rock-salt TlCl (Fm-3m), +1% biaxial strain in the (110) plane
functional: GAM
remark: without LO-TO splitting
ω_max(Γ): 64 1/cm
observed: unstrained TlCl (CsCl type, Pm-3m): zone-centre TO phonon 7.5 meV (4 K)

Sr2LuFeO6 (Fm-3m)
functional: GGA-PBEsol
remark: without LO-TO splitting
ω_max(Γ): 776 1/cm